DFT results

- film of TaPt₃ on gallium nitride (0001): r²SCAN with HSE06 band edges (remark: this method failed its lab check) n-type SBH 0.17 eV, p-type SBH 2.99 eV
- zirconium(101̄0) (P6₃/mmc)/Ir₂Si(001) (Pnma) stack: r²SCAN+rVV10 work of separation per unit area 5.71 J/m2, shortest nearest-neighbour distance across the interface 2.54 Å, ΔΦ (film relative to the substrate) -1.22 eV
- B₁₃C₂(0001) (R3̄m)/InGaN₂(010) (Pmc2₁) [wurtzite (10-10)] stack: r²SCAN+rVV10 (remark: this method failed a lab check: work of separation) work of separation per unit area 3.44 J/m2
- monolayer WS2 on TiC(100): r²SCAN+rVV10 with HSE06 band edges (remark: this method failed a lab check: a barrier's change between two contacts, against spectra) n-type SBH 0.777 eV, p-type SBH 1.289 eV